Simulation summary

1. Cd2MnS3 (space group P3m1): PBEsol+U (remark: not the ground state) max. atomic spin moment m_s 4.550 μB